Compound	Space group	Theory	Remark	Formation energy from the elements [eV/atom]
ZnSiN$_2$	P-6m2, No. 187	PET-OMat-S (machine-learned potential)	doubtful: it includes the strain energy of another functional's geometry	0.39
TiPtSi (titanium platinum silicide)	F-43m, No. 216	PBE	-	-0.92
NaCuMgTe$_2$ (sodium copper magnesium telluride)	P-4m2, No. 115	PBE+D3(BJ)+SOC	doubtful: it includes the strain energy of another functional's geometry	-0.41
In$_2$GaAlS$_6$ (indium gallium aluminum sulfide)	Cm, No. 8	PBEsol	-	-0.68
HfZr$_3$Ti$_2$N$_6$ (hafnium zirconium titanium nitride)	P-3m1, No. 164	LAK	doubtful: it includes the strain energy of another functional's geometry	-1.77
CoCrO$_4$ (cobalt chromium oxide)	Pnma, No. 62	PBE	doubtful: it includes the strain energy of another functional's geometry	-1.36
Fe$_2$Rh$_3$In intermetallic	P-3m1, No. 164	PBEsol	-	-0.09
Ga$_3$N$_2$P	P3m1, No. 156	PET-OMat-S (machine-learned potential)	-	-0.27